Simulation summary

Calculations on one Si atom on free-standing monolayer 1H-WSe₂ with a double Se vacancy spanning both faces at minimum separation with r²SCAN+rVV10 (remark: bonds of the sheet break open; only between two bound sites, not for getting free; leaving the opening costs more) yield a zero-point correction to the barrier to pass through the sheet from where it lands of -0.01 eV.